When monoclinic PtSnSb [P2/m] is calculated with DFT (PBEsol), the modulus of rigidity (G) is 33 GPa and the Young's modulus is 89 GPa.